First-principles data

formula, case, functional, remark, "free energy change ΔG for the reaction at 298 K, 1 bar [kJ mol⁻¹]", "free energy change ΔG for the reaction at 500 K, 1 bar [kJ mol⁻¹]", "free energy change ΔG for the reaction at 700 K, 1 bar [kJ mol⁻¹]"
gas-phase reaction NbCl5(NCMe) → NbCl5 + MeCN, NCMe: acetonitrile, ωB97M-V//PBE0-D3(BJ), not checked against measurements, 27, -3, -33